Computed values

Q: What does PBE give for Sr2HfTiO6 (P4/mmm) (+3% biaxial strain in the (001) plane, other dimensions held)?
A: The strain energy is 27.01 meV atom⁻¹ and the direction-averaged in-plane stress σ_ip (positive for tension) is 10.35 GPa.